Ca5AuSi2 (space group I4/mcm) by r2SCAN => L* 71, CIELAB red-green coordinate a* -2, colour coordinate b* -7, C* 8
MgPd6Cu2 (space group P-3m1) by r2SCAN => L* 82, CIELAB red-green coordinate a* 2, colour coordinate b* 5, C* 5
Ca3Zr2NbN6 (space group C2/m) by r2SCAN => L* 56, CIELAB red-green coordinate a* -4, colour coordinate b* -13, C* 14
Sc3Cu2Au (space group P-3m1) by r2SCAN => L* 65, CIELAB red-green coordinate a* 15, colour coordinate b* 8, C* 17
Pd4InSn12 (space group Im-3) by r2SCAN => L* 87, CIELAB red-green coordinate a* -1, colour coordinate b* 0.00, C* 1
La5BiSe4 (space group Immm) by r2SCAN+rVV10 => L* 55, CIELAB red-green coordinate a* -4, colour coordinate b* 1, C* 5
Pd6Cu2Ga (space group Fmmm) by r2SCAN => L* 82, CIELAB red-green coordinate a* 1, colour coordinate b* 5, C* 6
MgCuAgAu (space group P4/nmm) by r2SCAN => L* 92, CIELAB red-green coordinate a* -4, colour coordinate b* 28, C* 28
Ca2Au6Ge3 (space group P-62m) by r2SCAN => L* 81, CIELAB red-green coordinate a* -2, colour coordinate b* 9, C* 9
TmNiGe3 (space group Cmmm) by r2SCAN => L* 79, CIELAB red-green coordinate a* 0.00, colour coordinate b* 3, C* 3
La2Rh12Si7 (space group P-6) by r2SCAN => L* 79, CIELAB red-green coordinate a* 0.00, colour coordinate b* 4, C* 4
CaYAu5Ga2 (space group P4/mmm) by r2SCAN => L* 83, CIELAB red-green coordinate a* 0.00, colour coordinate b* 0.00, C* 0.00
LaYNi4 (space group F-43m) by r2SCAN => L* 81, CIELAB red-green coordinate a* -4, colour coordinate b* 1, C* 4
Ir4PdB4 (space group P-1) by r2SCAN => L* 73, CIELAB red-green coordinate a* 0.00, colour coordinate b* 2, C* 2
AuGeBi (space group C2) by r2SCAN+rVV10 => L* 84, CIELAB red-green coordinate a* -1, colour coordinate b* 0.00, C* 1
Hf2RhCu (space group P4/mmm) by r2SCAN => L* 76, CIELAB red-green coordinate a* 4, colour coordinate b* 11, C* 12
Mn2Al3 (space group I4/mmm) by r2SCAN => L* 81, CIELAB red-green coordinate a* 0.00, colour coordinate b* 1, C* 1
TaVMo2B4 (space group Amm2) by r2SCAN => L* 77, CIELAB red-green coordinate a* 1, colour coordinate b* 5, C* 5
Mg2Au4GaSn (space group R-3m) by r2SCAN => L* 91, CIELAB red-green coordinate a* -1, colour coordinate b* -1, C* 1
La2Pt3Ga2 (space group Cmcm) by r2SCAN => L* 71, CIELAB red-green coordinate a* 8, colour coordinate b* -3, C* 9
CoPd3 (space group R-3m) by r2SCAN => L* 86, CIELAB red-green coordinate a* -1, colour coordinate b* 4, C* 4
SrBiAs (space group Cmcm) by r2SCAN+rVV10 => L* 82, CIELAB red-green coordinate a* -3, colour coordinate b* 17, C* 17
Y3Mg3Pd2Au (space group P-62m) by r2SCAN => L* 83, CIELAB red-green coordinate a* -3, colour coordinate b* 10, C* 11
YIrSn3 (space group I4mm) by r2SCAN => L* 80, CIELAB red-green coordinate a* 1, colour coordinate b* 0.00, C* 1